Computed values

Task: estimate the DFT (r2SCAN) result for MoP in P-6m2.
Answer: modulus of rigidity 146 GPa and Young's modulus 362 GPa

Task: estimate the DFT (PBEsol) result for the (10-13) surface of Tl2SnS2 in P-3m1.
Answer: surface energy per unit area 0.20 J/m^2

Q: What does r2SCAN+U give for KCo3O4 in P3121, No. 152?
A: The ρ_calc is 4.44 g/cm³ and the energy relative to the most stable decomposition products is 53 meV/atom.

Task: estimate the DFT (r2SCAN) result for Mn2CoPd2 in I4/mmm, No. 139.
Answer: bulk modulus B0 150 GPa

Q: What does r2SCAN+rVV10 give for ZrSi2S6 in C2/c?
A: The mean atomic volume is 23.0 Å3/atom.

Q: What does DFT (r2SCAN) give for Y2Fe2GaGe2Si in Amm2, No. 38?
A: The ρ_calc is 6.24 g/cm³, the energy relative to the most stable decomposition products is 27 meV/atom, the cohesive energy (E_coh) is 4.69 eV atom⁻¹ and the density of states at the Fermi energy is 0.30 per eV per atom.

Task: estimate the DFT (r2SCAN) result for MgPdC in C2/m.
Answer: computed energy band gap 0.00 eV

Q: What does DFT (r2SCAN) give for Pd3H2 in Immm?
A: The mean atomic volume is 9.9 Å3/atom.